DFT results

At the DFT (PBE) level, GaAl3O6 (R3) shows a density of 4.513 g/cm³, a mean distance to the nearest neighbour of 1.887 Å, a lattice constant a of 4.872 Å, a lattice constant c of 13.24 Å and a mean distance from the Al site to its 6 nearest neighbours of 1.936 Å.
According to DFT (PBE), ZrTiS4 (P21212) has a density of 3.498 g/cm³, a mean distance to the nearest neighbour of 2.391 Å, a lattice constant a of 5.641 Å, a lattice constant b of 6.235 Å, a lattice constant c of 7.216 Å and a shortest distance from Ti to another atom of 2.359 Å.